Calculated properties

aqueous cleavage of the Si-O bond of Si(OH)2-O in the ring Si(OH)2O(SiH2O)4 (a cluster model of SiO2) by F⁻ with NH4⁺, 3 additional explicit water molecules, 1 M preassociated etchant, associative pathway by r²SCAN-D4/SMD//B3LYP-D4 (remark: this method missed its lab check; the change with temperature is unreliable) => lg(k/s⁻¹) per bond from Eyring theory at 80 °C and c(preassociated etchant) = 1 mol/L 3.8
nucleophilic cleavage by F⁻ of the Si–N bond in the Si(NH2)2(OH)-NHSiH3 cluster model of Si3N4 in aqueous media, 6 extra explicit H2O, [etchant] = 1 M, associative pathway by r²SCAN-D4/SMD//B3LYP-D4 (remark: this method missed its lab check; the change with temperature is unreliable; ωB97M-V's Si-N barriers are far below those from measured etch rates) => log10 of the Eyring rate constant per bond (s⁻¹) at 80 °C and 1 M etchant 5.4
Si-N bond cleavage in Si(OH)F2-NHSiH3 (silicon nitride cluster model) by HO2⁻ in water, O-O bond of HO2⁻ retained, 3 extra explicit H2O, [etchant] = 1 M, associative pathway by r²SCAN-D4/SMD//B3LYP-D4 (remark: this method missed its lab check; the change with temperature is unreliable; a deeper minimum may come first, from which it would be higher; ωB97M-V's Si-N barriers are far below those from measured etch rates) => log10 of the Eyring rate constant per bond (s⁻¹) at 80 °C and 1 M etchant 7.0
the aqueous cleavage of the Si-O bond of Si(OSiH3)2F-OSiH3 (a cluster model of SiO2) by F⁻, 3 further explicit waters, etchant at 1 mol/L, associative path by ωB97M-V/C-PCM//B3LYP-D4 (remark: this method missed its lab check; rough, as its top isn't a saddle) => log10 of the Eyring rate constant per bond (s⁻¹) at 25 °C and 1 M etchant -0.3